Computed values

DFT-HSE06 predicts that the (001) face of RhVO4 (rhodium vanadate) [Cmcm] (a half-occupied layer of Rh termination above O, from the bulk band edges) has an ionisation energy of 6.5 eV.
DFT-HSE06 gives the (20-1) surface of Cu2Al2TeSe3 [C2] (ending in Cu over Se, from the bulk band edges) an ionisation energy of 5.7 eV.
DFT-r2SCAN predicts that Cu6Zn3Sn3Se4S8(010) surface [Cm] (Cu4S4 (out of Cu6S6) termination above Zn3Sn3Se4S2, from the bulk band edges) has an ionisation energy of 5.4 eV.
DFT-HSE06 predicts that Y2FeCrO6(111) surface [P2_1/c] (O termination above 3 O, from the bulk band edges) has an ionisation energy of 6.7 eV.
DFT-HSE06 gives the (100) surface of ErSF [P4/nmm] (ending in ErSF over ErSF, from the bulk band edges) (remark: 4f levels left out) an ionisation energy of 6.2 eV.
DFT-HSE06 gives MgNi2O4(001) surface [I4_1/a] (2 O termination above 2 Ni, from the bulk band edges) an ionisation energy of 7.2 eV.
DFT-r2SCAN gives CuGaSeS(11-1) surface [Cc] (S termination above Ga, from the bulk band edges) an ionisation energy of 5.3 eV.
r2SCAN+U predicts that the (11-1) surface of CeNbO4 [C2/c] (ending in O over Ce, from the bulk band edges) has an ionisation energy of 2.8 eV.